Relaxed structures from a DFT study of interstitial O near the interface of amorphous HfO2 on amorphous In3GaZn2O8

They can include metastable forms and reference structures, such as a clean host or a free molecule. Learned potentials proposed many of the starting structures, and made any amorphous part.

A periodic cell (Ga20Hf80In60O321Zn40), relaxed in HSE06:
521
Lattice="11 11 0 -11 11 0 0 0 26.6804" pbc="T T T"
In 1.746 9.165 0.245
In -9.203 9.259 0.21
O 4.2 5.557 0.342
O 4.359 16.767 0.322
O -5.823 10.865 0.505
O 5.054 11.012 0.512
O -5.982 15.386 0.506
O 3.494 8.153 0.708
O -7.488 8.264 0.725
Ga 0.865 4.072 0.768
Ga 0.83 15.066 0.769
O -0.466 5.371 0.938
O -0.476 16.397 0.945
In -1.377 1.836 0.959
In -1.389 12.827 0.95
O 0.436 7.739 1.103
Zn -5.833 12.746 1.122
Zn 5.076 12.871 1.103
O 0.531 18.746 1.062
O -3.961 5.282 1.44
Zn -4.069 7.368 1.458
Zn 6.989 7.526 1.52
O -3.55 9.609 1.534
O 7.45 9.656 1.476
O -2.112 7.32 1.577
O -3.878 16.463 1.559
O -2.037 18.417 1.586
In -1.381 9.39 1.792
In -1.341 20.441 1.776
O 0.732 21.198 1.849
O 0.62 2.584 1.921
In 4.842 9.492 1.917
O 0.701 10.171 1.869
In -9.077 11.944 1.897
In 1.9 11.905 1.872
O 0.61 13.562 1.909
O 1.966 5.057 1.994
In -6.13 9.472 1.991
O 1.959 16.043 1.978
In 3.681 17.498 2.103
In 3.645 6.529 2.2
Zn -3.755 11.374 2.321
Zn 7.216 11.397 2.31
In -2.093 5.249 2.357
Ga 0.725 6.434 2.408
O -7.382 13.121 2.395
O 3.553 13.117 2.415
O -4.499 13.313 2.443
Zn -5.048 15.168 2.386
In -2.029 16.3 2.428
Ga 0.779 17.466 2.401
O -1.748 11.415 2.484
O 9.244 11.419 2.483
O 6.455 13.271 2.509
Zn 5.946 15.116 2.46
O -1.816 3.194 2.776
O -5.608 7.592 2.785
O 5.367 7.632 2.784
O -1.803 14.219 2.792
O -7.88 10.405 2.906
O 3.106 10.373 2.881
Zn 3.074 3.779 3.265
O 2.08 7.355 3.305
Zn 3.032 14.784 3.267
O 2.162 18.36 3.274
O 4.627 5.045 3.466
O 5.755 10.686 3.528
O 4.608 16.01 3.456
O -5.231 10.712 3.557
O -0.504 5.948 3.673
In 1.509 9.261 3.693
O -0.451 17.035 3.683
In 1.54 20.25 3.68
Zn 4.184 11.807 3.83
O -0.756 9.09 3.885
Zn -6.806 11.823 3.855
O -0.708 20.13 3.884
In 0.025 3.351 4.006
Zn 7.771 13.433 3.973
Zn -3.237 13.452 3.957
In 0.027 14.292 4.014
O -3.103 5.618 4.246
O 0.663 1.281 4.319
O 0.659 12.234 4.317
O -3.042 16.66 4.3
In -1.08 11.104 4.533
In 9.94 11.131 4.535
O 1.886 3.971 4.746
In -5.24 6.565 4.679
In 5.792 6.58 4.676
In -1.775 7.376 4.67
In -1.74 18.428 4.683
O 7.289 8.121 4.83
O 1.863 14.958 4.76
O -3.73 8.089 4.887
O -3.01 11.681 4.933
O 7.998 11.671 4.939
In -4.379 9.93 5.329
In 6.611 9.941 5.311
O -7.537 12.309 5.51
O 3.456 12.281 5.497
O -1.186 3.667 5.64
O -1.171 14.665 5.649
O 3.828 6.905 5.667
O -9.16 9.295 5.736
O 1.83 9.31 5.743
O -3.921 14.104 5.676
O 7.073 14.088 5.685
O 3.826 17.893 5.688
Ga -2.9 4.644 5.857
Ga -2.878 15.65 5.871
In 2.608 5.252 6.209
In 2.598 16.241 6.213
O -6.273 9.702 6.322
O 4.729 9.696 6.32
In -9.478 12.107 6.262
In 1.519 12.066 6.262
O -4.678 5.502 6.361
O -4.672 16.516 6.363
Ga -7.663 8.46 6.513
Ga 3.334 8.463 6.508
O -0.379 11 6.537
O 10.64 11.017 6.539
O -1.105 7.896 6.551
O -1.102 18.924 6.572
Ga -6.748 11.398 6.92
Ga 4.252 11.392 6.913
In -3.382 12.425 6.945
Zn -5.483 14.6 6.875
Zn 5.51 14.59 6.88
Zn 0.303 9.144 6.983
In 7.615 12.415 6.956
Zn 0.323 20.162 6.984
O -3.57 10.362 7.204
O 7.418 10.353 7.197
O -5.438 12.573 7.395
O 5.556 12.567 7.396
O 3.839 4.259 7.492
O -2.182 5.289 7.456
O 1.024 5.49 7.473
O 3.833 15.25 7.494
O -2.172 16.288 7.473
O 1.023 16.489 7.482
In -0.423 3.954 7.666
In -0.413 14.946 7.672
O 0.846 2.234 7.925
Ga -1.855 7.023 7.943
O -8.271 11.274 7.915
O 2.733 11.262 7.915
O 0.844 13.213 7.918
Ga -1.849 18.025 7.948
O -1.927 2.298 8.067
O -1.928 13.297 8.067
Zn -4.64 6.045 8.178
O 2.802 8.096 8.238
Zn -4.639 17.047 8.18
O 2.804 19.103 8.244
In -0.711 11.558 8.572
In 10.296 11.566 8.573
O -3.465 7.542 8.737
O 7.538 7.542 8.74
O -4.668 15.074 8.812
O 6.33 15.073 8.814
O 0.47 9.746 8.867
O 0.475 20.756 8.872
Zn 1.47 6.7 8.97
Zn 1.473 17.705 8.971
In -3.97 9.65 9.086
In 7.028 9.648 9.084
O -0.59 7.001 9.288
O -0.586 18.004 9.292
Zn -5.576 12.32 9.414
Zn 5.419 12.314 9.415
Zn -8.873 12.918 9.366
Zn 2.127 12.91 9.358
In 4.3 4.457 9.54
In -8.389 9.773 9.53
In 2.608 9.766 9.528
In 4.299 15.454 9.542
O -5.98 10.386 9.568
O 5.016 10.38 9.57
In -2.981 3.347 9.745
O -1.968 10.027 9.736
O 9.031 10.03 9.73
O -3.71 12.244 9.726
O 7.288 12.244 9.719
In -2.978 14.347 9.743
O -0.969 4.221 9.791
O -5.739 6.409 9.83
O 5.261 6.411 9.829
O -0.964 15.216 9.792
O -7.018 13.448 9.89
O 3.979 13.444 9.886
O 2.653 5.639 10.247
O 2.653 16.639 10.243
Ga -0.502 8.784 10.26
Ga -0.502 19.788 10.257
O -0.584 1.187 10.522
O -0.583 12.183 10.521
O 1.324 8.017 10.713
O -8.688 11.435 10.746
O 2.31 11.429 10.741
O 1.325 19.023 10.711
Ga -1.207 5.889 10.778
Ga -1.206 16.889 10.774
In -4.006 7.041 10.99
In 6.997 7.042 10.987
In 3.763 7.168 11.129
In 3.762 18.167 11.131
O 1.641 2.95 11.189
O -2.998 5.257 11.163
O -4.356 9.06 11.157
O 6.642 9.06 11.157
In 8.514 11.57 11.248
O 1.642 13.946 11.18
O -2.996 16.256 11.158
O -1.842 7.648 11.321
In -2.484 11.57 11.253
O -1.843 18.649 11.32
O -7.426 9.136 11.524
O 3.57 9.134 11.531
Ga -5.838 10.117 11.532
Ga 5.159 10.118 11.533
In -0.398 3.017 11.583
In -0.395 14.013 11.581
O -2.494 2.694 11.765
Zn -10.25 11.373 11.847
Zn 0.75 11.369 11.847
O -2.492 13.695 11.765
In -7.443 12.909 11.925
In 3.552 12.906 11.921
O 4.033 4.056 12.113
In 2.023 4.77 12.108
O -0.207 9.672 12.082
O 4.037 15.055 12.105
In 2.024 15.766 12.099
O -0.21 20.677 12.078
O -0.133 5.221 12.168
O -5.581 11.87 12.221
O 5.417 11.875 12.214
O -0.133 16.221 12.162
O -5.607 6.743 12.545
O 5.396 6.744 12.541
In 1.31 8.309 12.786
In 1.304 19.308 12.78
Zn -2.963 4.2 12.903
Zn -2.961 15.201 12.897
O -2.942 10.692 13.03
O 8.053 10.693 13.024
In -1.892 8.785 13.077
In -1.892 19.789 13.074
O -0.177 1.509 13.158
O 2.59 6.585 13.172
O -0.185 12.504 13.155
O 2.582 17.58 13.159
Ga 4.963 5.093 13.269
Ga 4.964 16.088 13.268
O -8.381 12.007 13.569
O 2.608 12 13.561
O -5.802 9.847 13.672
O 5.197 9.856 13.667
O -4.615 15.095 13.792
O 6.384 15.094 13.8
O -0.314 7.483 13.857
O 1.219 14.915 13.936
O -0.316 18.48 13.854
O 1.226 3.93 13.958
Zn -5.143 8.038 13.992
Zn 5.862 8.048 13.975
O -3.282 7.735 14.095
O 7.721 7.741 14.095
Hf -4.648 11.408 14.21
Hf 6.352 11.419 14.205
Zn -7.632 10.364 14.331
Zn 3.368 10.364 14.33
O -1.808 4.586 14.413
Hf -0.037 5.575 14.374
O -1.813 15.588 14.412
Hf -0.039 16.566 14.357
O -8.77 8.769 14.627
Hf 1.187 2.028 14.685
O 2.224 8.765 14.651
Zn -1.227 11.738 14.694
Zn 9.787 11.729 14.703
Hf 1.181 13.023 14.683
O 4.316 5.306 15.007
O 4.308 16.301 15.001
O -5.79 12.928 15.091
O 5.201 12.93 15.091
Hf 3.128 6.997 15.344
Hf 3.111 17.995 15.334
O -10.512 10.946 15.39
O 0.479 10.955 15.388
O -2.938 11.459 15.392
O 8.067 11.465 15.383
Zn -2.724 6.73 15.581
Zn -2.712 17.73 15.571
O -0.558 2.44 15.668
O -6.127 7.974 15.685
O 4.884 7.983 15.668
O -0.566 13.445 15.666
O 1.476 5.926 15.827
Hf -5.173 14.902 15.763
Hf 5.81 14.907 15.773
O 1.473 16.884 15.801
O -1.007 5.957 16.248
O -5.149 10.767 16.187
O 5.857 10.773 16.18
O -8.541 13.39 16.23
O 2.449 13.382 16.23
O -0.999 16.954 16.243
O -7.886 10.716 16.294
O 3.108 10.725 16.283
Hf -1.752 3.866 16.431
O -4.069 5.466 16.387
O -3.519 13.814 16.394
O 7.474 13.819 16.383
Hf -1.75 14.875 16.437
O -4.04 16.451 16.381
Hf -9.634 9.733 16.68
Hf 1.359 9.75 16.673
Hf -6.671 12.223 16.837
Hf 4.332 12.22 16.842
O 7.632 7.943 17.066
O -3.378 7.957 17.066
Hf -5.212 8.943 17.21
Hf 5.805 8.944 17.198
O 2.421 18.822 17.209
O 2.489 7.846 17.276
Hf -3.226 11.926 17.319
Hf 7.77 11.93 17.31
O -6.329 14.405 17.333
O 4.652 14.395 17.337
O -0.216 8.303 17.378
O -0.224 19.296 17.385
O 0.122 4.129 17.595
Hf 0.626 6.427 17.649
O 0.124 15.12 17.6
Hf 0.642 17.424 17.619
O -1.54 10.702 17.669
O 9.452 10.699 17.671
Hf 1.996 3.33 17.909
Hf 2.003 14.324 17.908
O -1.771 2.097 18.24
O -2.377 4.674 18.207
O -2.369 15.67 18.223
Hf -1.971 8.827 18.344
O -5.072 12.278 18.316
O 5.933 12.281 18.318
O -1.77 13.088 18.268
Hf -3.922 17.038 18.344
Hf -1.967 19.82 18.349
Hf -3.93 6.034 18.352
O 5.297 7.404 18.423
O -5.694 7.414 18.464
O 4.485 9.913 18.52
O -3.792 10.041 18.533
O 7.208 10.032 18.52
O -9.729 10.684 18.474
O 1.277 10.692 18.467
O -6.515 9.908 18.552
O 2.16 5.196 18.712
O -7.651 12.906 18.667
O 3.35 12.901 18.676
O 2.174 16.193 18.701
O 0.875 2.147 19.113
O 0.882 13.149 19.132
Hf -0.538 0.585 19.228
Hf -0.528 11.58 19.237
O -5.019 15.83 19.337
O 5.971 15.811 19.317
Hf -0.97 3.705 19.432
Hf 3.586 8.168 19.354
Hf -5.763 14.016 19.415
Hf 5.229 14.002 19.447
Hf -0.954 14.693 19.441
O -0.33 5.895 19.502
O -2.665 7.211 19.498
Hf -7.338 8.181 19.49
O -0.306 16.906 19.503
O -2.657 18.196 19.499
O 1.482 7.741 19.744
O 1.549 18.756 19.782
O -0.987 9.517 19.991
Hf -5.11 10.723 20.041
Hf 5.892 10.71 20.03
O -0.984 20.494 19.999
Hf -8.538 11.691 20.065
Hf 2.493 11.684 20.08
O -4.197 13.432 20.502
O 6.816 13.442 20.509
Hf 1.51 5.807 20.642
O 3.61 6.593 20.625
Hf 1.541 16.801 20.629
O -1.196 1.971 20.7
O -2.31 4.527 20.724
O 2.711 9.722 20.728
O 4.508 12.047 20.718
O -6.513 12.052 20.715
O -1.178 12.963 20.735
O 3.647 17.54 20.669
O -8.3 9.763 20.789
O -2.286 15.505 20.751
O 5.072 9.048 20.905
O 0.464 4.019 21.035
O -5.964 9.059 20.954
O -10.395 11.21 20.996
O 0.639 11.205 21.001
O 0.492 15.014 21.026
Hf -1.716 6.37 21.142
O -6.745 14.719 21.085
Hf -1.69 17.35 21.132
Hf 0.691 9.093 21.199
O 4.312 14.701 21.165
Hf 0.704 20.095 21.204
O -3.708 10.633 21.408
O 7.324 10.647 21.381
O 2.306 12.944 21.704
O -8.743 12.957 21.674
O 0.094 7.011 21.866
O 0.112 17.997 21.88
Hf -3.53 14.467 22.002
Hf 7.477 14.494 21.99
Hf 0.284 2.171 22.075
O -2.96 7.631 22.116
Hf 0.339 13.166 22.068
O -2.959 18.617 22.089
Hf 4.393 5.525 22.168
Hf 4.396 16.507 22.263
O -4.586 5.223 22.389
O -4.593 16.205 22.39
O 2.273 5.678 22.539
O 2.253 16.637 22.536
Hf 3.899 9.156 22.577
Hf -6.885 13.176 22.556
Hf -7.122 9.196 22.681
Hf 8.201 9.53 22.666
Hf -2.808 9.551 22.719
Hf 4.151 13.162 22.652
O 1.959 8.594 22.821
O -0.791 9.428 22.804
O -0.786 20.402 22.799
O 1.961 19.575 22.852
O -2.133 5.369 23.071
O 4.191 11.049 23.105
O -2.135 16.381 23.09
O 4.802 7.358 23.25
O -6.866 11.125 23.152
O -4.87 13.343 23.209
O -2.126 2.631 23.283
O -6.229 7.41 23.292
O 6.185 13.365 23.261
O -2.232 13.65 23.385
O 4.076 4.085 23.571
O 4.023 15.049 23.646
O 0.566 0.691 23.71
O 0.592 11.694 23.716
O 0.387 3.27 23.818
Hf -3.709 6.575 23.817
Hf 1.344 6.9 23.844
O 0.357 14.251 23.816
Hf -3.719 17.583 23.771
Hf 1.347 17.855 23.826
O 8.611 10.911 24.242
O -3.65 8.593 24.318
O 7.272 8.633 24.269
O -2.381 10.948 24.279
O -7.878 12.976 24.491
Hf -1.314 4.246 24.576
O 3.187 12.825 24.558
Hf -1.352 15.212 24.598
Hf -0.51 10.285 24.704
Hf 7.531 12.701 24.673
Hf -0.495 21.246 24.687
O 3.825 9.204 24.819
O -4.815 11.005 24.818
Hf -3.637 12.726 24.763
O -0.061 5.915 24.919
O -7.195 9.279 24.894
O 6.139 11.189 24.93
O -0.062 16.907 24.918
O -5.244 5.801 24.981
O 5.813 5.839 25.046
O 2.819 17.326 25.049
O 2.759 6.489 25.11
Hf 1.102 1.922 25.248
O 0.564 8.524 25.236
Hf 4.13 11.126 25.248
Hf 1.145 12.93 25.24
O 0.599 19.519 25.236
Hf -6.781 11.288 25.269
O -2.976 3.49 25.509
O -2.553 6.165 25.495
Hf 4.505 7.367 25.496
Hf -7.05 14.797 25.498
O -2.546 17.234 25.495
Hf -6.493 7.425 25.587
O -3.052 14.531 25.592
Hf 3.846 15.35 25.613
O -5.781 13.236 25.889
Hf -3.726 9.858 26.116
Hf 7.284 9.882 26.075
O -0.152 0.565 26.197
O -0.412 3.13 26.221
O -0.151 11.613 26.203
O -0.436 14.147 26.224
O -1.698 20.149 26.199
O 2.171 3.455 26.304
Zn -4.256 4.692 26.31
O -1.695 9.148 26.251
O 2.146 14.522 26.269
Hf -0.963 7.11 26.372
O 5.253 14.177 26.397
Zn -3.985 16.014 26.379
Hf -0.905 18.136 26.383
O 2.386 11.221 26.487
O -8.565 11.349 26.492
O -4.902 8.214 26.573
O 6.024 8.301 26.599
O 7.955 11.945 26.629
O -3.097 11.931 26.671
